Calculated properties

Task: estimate the PBE result for Zr3PtSi4 (Pm).
Answer: formation energy -0.70 eV/atom

Q: What does PBEsol give for K3MoF6 (Fm-3m) (pressure: 5 GPa)?
A: The net magnetic moment μ is 0.30 μ_B/atom.